| Compound | System | Method | Remark | Isotropic hf interaction constant a of ⁶⁹Ga [MHz] | Dipolar hyperfine coupling T(⁶⁹Ga) (A∥ = A_iso + 2T) [MHz] |
|---|---|---|---|---|---|
| wurtzite GaN | indium dopant on a gallium site next to a manganese dopant on a gallium site, charge -1, spin 5/2, about Cs symmetry, nucleus: Ga with 4 N at 1.91 to 1.96 Å, 3.23 Å from the atom with the most spin, mean of 2 alike | PBEsol on HSE06 geometries | the isotropic part lacks core polarization | 12.2 | 0.66 |